crystal & symmetry & method & result \\
\hline
Ti4Rh4Sb3As & P-43m & SOGGA & frequency of the lowest Γ-point optical mode (negative values denote imaginary frequencies) 109.0 cm-1; strong optical absorption onset E$_{onset}$ at 10 μm⁻¹ 1.786 eV; reflectivity at 589 nm 62.36 %; index of refraction at 589 nm 6.608; optical constant k at λ = 589 nm 3.514; index of refraction at 193 nm 1.583 \\
Ti$_{2}$SiGe & Pmmm & PET-OMat-S (machine-learned potential) & frequency of the lowest Γ-point optical mode (negative values denote imaginary frequencies) 87.18 cm-1 \\
Mg3In2Ga3 & Immm & PET-OMAD-S (machine-learned potential) & frequency of the lowest Γ-point optical mode (negative values denote imaginary frequencies) 36.54 cm-1 \\
MgInAsSe & R3m & GGA-PBEsol & frequency of the lowest Γ-point optical mode (negative values denote imaginary frequencies) 45.29 cm-1 \\